HSE06 run on orthorhombic Sr2CdP2 in Cmc2_1, #36 finished: lowest ω_opt(Γ) (< 0 if imaginary) = 74.20 cm-1